β-beryllium oxide
functional: r2SCAN meta-GGA
median ħω of optical transitions: 15.16 eV

MgAl2GeN4 (I-42m), +1.5% biaxial strain in the (100) plane
functional: GGA-PBEsol
V/N: 11 Å³ per atom